First-principles data

DD-PBE0 on HSE06 geometries run on alpha-GaN, B_Ga–Be_Ga complex, charge 0, spin 1/2, about Cs symmetry, nucleus: Ga with 4 N at 1.94 to 2.00 Å, 2.81 Å from the atom with the most spin (remark: the isotropic part lacks core polarization) finished: isotropic hf interaction constant a of ⁶⁹Ga = -3.06 MHz, anisotropic part (A∥ − a_iso)/2 of the ⁶⁹Ga hyperfine interaction = 0.38 MHz